Task: estimate the hybrid DFT (HSE06) result for Ca3Sn2PbTe6 (space group No. 12).
Answer: shortest distance from Te to its first shell of neighbours 3.157 Å and longest distance from Te to its first shell of neighbours 3.249 Å

Q: What does DFT (r2SCAN) give for InGaSTe2 (space group No. 9)?
A: The shortest distance from Te to its first shell of neighbours is 2.651 Å and the longest distance from Te to its first shell of neighbours is 2.860 Å.

Task: estimate the DFT (r2SCAN) result for ordered Ba0.25Sr0.5Ca0.25Te (space group No. 10).
Answer: shortest distance from Te to its first shell of neighbours 3.305 Å and longest distance from Te to its first shell of neighbours 3.425 Å

Q: What does r2SCAN+D3(BJ) give for Ga3TeSe2 (space group No. 8)?
A: The shortest distance from Te to its first shell of neighbours is 2.626 Å and the longest distance from Te to its first shell of neighbours is 2.655 Å.

Task: estimate the DFT (r2SCAN) result for PbGe2Te3 (space group No. 8).
Answer: shortest distance from Te to its first shell of neighbours 2.792 Å and longest distance from Te to its first shell of neighbours 3.616 Å

Task: estimate the DFT (r2SCAN) result for CdZn2Te3 (space group No. 9).
Answer: shortest distance from Te to its first shell of neighbours 2.641 Å and longest distance from Te to its first shell of neighbours 2.829 Å